DFT results

[r2SCAN+rVV10] Cs2Pa2Se5 (space group Cmce): average net Bader charge per Cs atom = 0.77 e, average net Bader charge per Pa atom = 2.04 e, average net Bader charge per Se atom = -1.12 e
[r2SCAN+SOC] monoclinic barium sulphite (space group P21/m): SOC-induced valence-band spin splitting = 0.00 meV, k-linear spin-splitting coefficient of the valence band = 0.00 eV Å, conduction-band spin splitting = 0.00 meV, conduction band spin splitting parameter α_c = 0.00 eV Å
[r²SCAN] Pd2Ag5Al (space group Pbam): absolute value of the nuclear quadrupole coupling constant of aluminum = 9.41 MHz, highest-frequency Al NQR line = 2.70 MHz
[r2SCAN+rVV10] GeSiTe3 (space group P-31m): unscreened intraband plasma energy = 2.71 eV, smallest principal value of unscreened ħω_p = 2.28 eV, lowest bulk plasmon energy = 16.93 eV, solar absorptance of an opaque sample = 61 %, T_vis of a 10 nm film = 38 %, bandwidth of hyperbolic dispersion = 0.00 eV